Simulation summary

| compound | space group | system | functional | remark | result |
|---|---|---|---|---|---|
| Ca6CuPd2Au3 | Cmmm | - | SCAN | - | density of states within about 0.4 eV of the Fermi energy 0.488 states/eV per atom |
| Ta2AuAl | I4/mmm, no. 139 | (100)-oriented surface, t_film = 3.9 Å | DFT (r2SCAN) | - | electron work function 4.15 eV |
| Ba2Y2Te3SeH2 | Fmmm, no. 69 | - | PET-OMAD-S (machine-learned potential) | - | cell volume per atom 29.0 Å3/atom |
| Li2SiO3 | Cmc21 | Al substituting for Si, 1 in 6 | DFT (r2SCAN) | - | unit-cell edge length a 9.307 angstrom; cell parameter along the b axis 5.395 angstrom; unit-cell parameter c 4.697 angstrom; average bond length at the dopant site (4 nearest neighbors) 1.745 angstrom; relative variation of the volume per atom 1.119 % |
| scheelite-type CaMoO4 | I41/a | Zr substituting for Ca, 1 in 4 | r2SCAN+rVV10 | - | net magnetic moment of the simulation cell (spin only) 2 μB |
| Ta2Mo3S5Se5 | Cm, no. 8 | two-dimensional structure, 1L | HSE06+D3(BJ) | doubtful | electron work function 5.71 eV |
| K2VFCl4 | P4/mmm, no. 123 | neutral vanadium vacancy (Vac_V), simulation box of 32 atoms | vdW-DF-cx | - | density of states within about 0.4 eV of the Fermi energy 0.448 states/eV per atom; spin polarization near the Fermi level 68.36 %; net magnetic moment of the simulation cell (spin only) 3.145 μB; largest local magnetic moment (spin contribution) 1.087 μB |
| Ca5InGa2 | Fmmm | neutral Ca-on-In antisite, 32-atom cell | hybrid DFT (HSE06) | - | density of states within about 0.4 eV of the Fermi energy 0.621 states/eV per atom |
| Ta4NbCN4 | P3m1, no. 156 | Mo substitutional on Nb (MoNb), sublattice concentration 1/4 | optB88-vdW | doubtful: it includes the strain energy of another functional's geometry | substitution energy 0.37 eV |
| BaPtTeO6 | P312 | - | DFT (PBEsol) | - | orientationally averaged effective hole mass (harmonic average) 3.151 m_e; polycrystalline shear modulus in the Voigt-Reuss-Hill approximation 39.38 GPa; E_Hill 104.5 GPa; C11 194.4 GPa; C12 106.4 GPa |
| Sr2Pt2Sb3As | Amm2, no. 38 | - | PET-OMat-S (machine-learned potential) | doubtful: the cell and its end members may not have kept one structure | energy of mixing ΔE_mix (reference states: SrPtAs2 and SrPtSb2, both in space group Cmcm) 0.685 meV per atom |
| MgPd7Sb2As2 | C2/m, no. 12 | (001)-oriented surface, t_film = 15.0 Å | DFT (r2SCAN) | - | surface energy σ 1.16 J/m^2 |